DFT results

Calculations on a restructured bare (0001)-oriented beta-Si₃N₄ surface after exchanging 4.0 × 10¹⁴ N atoms/cm² for 3 Cl apiece (surface area of 1.50 nm² per cell) with r²SCAN+rVV10 (remark: a rebuilt layer, which a real surface needn't reach) yield an initial mean Bader charge of surface Si later bonded to 1 added Cl of 3.14 e, a mean QTAIM (Bader) atomic charge of surface Si in the modified surface, 1 added Cl attached of 3.16 e, an average backbond length to N before the modification for surface Si bound to 1 of the added Cl (intact backbonds only) of 1.738 Å and a mean Si–N back-bond length after modification, intact back bonds of surface Si bonded to 1 added Cl of 1.727 Å.
With r²SCAN+rVV10, we obtain for initially unpassivated aluminum (110) surface with fluorine adsorbed to an areal density of 6.7 atoms/nm² (surface area of 0.90 nm² per cell) (remark: a rebuilt layer, which a real surface needn't reach) an initial mean Bader charge of surface Al later bonded to 1 added F of -0.03 e, a mean QTAIM (Bader) atomic charge of surface Al in the modified surface, 1 added F attached of 0.53 e, a mean d(Al–Al) of intact back bonds, pre-modification, surface Al receiving 1 added F of 2.799 Å and a mean interatomic distance along intact Al–Al back bonds in the modified surface, for surface Al binding 1 added F of 2.835 Å.